First-principles data

At the PBEsol + dilute-defect thermodynamics level, ZrSi (space group Cmcm) (off-stoichiometric, +0.2 at.% Si) (remark: the same calculation in r2SCAN missed its lab check on diffusion in compounds; a lower path may exist) shows an apparent activation energy for b-axis diffusion at 300 °C, Zr interstitial mechanism, formation plus migration of 11.00 eV.